DFT results

Compound; Space group; Theory; Remark; Formation energy [eV/atom]
MgHgS2; R3m; GGA-PBEsol; -; -0.79
In3Ti3AlAs7; R3m; MACE-MPA-0 (machine-learned potential); -; -0.25
monoclinic RuMo3CN3; Pm; HSE; -; -0.10
orthorhombic CdSbP; I212121; GGA-PBEsol; -; 0.01
FrCsTiCl6; F-43m; r2SCAN+D3(BJ)-ATM; -; -2.20
cubic scandium zinc nitride Sc3ZnN; Pm-3m; LDA; -; -1.15
SrCa2Zn2Ga2; R-3m; HSE; doubtful: it includes the strain energy of another functional's geometry; -0.36
CaAl2C2; P-3m1; mBEEF; -; -0.39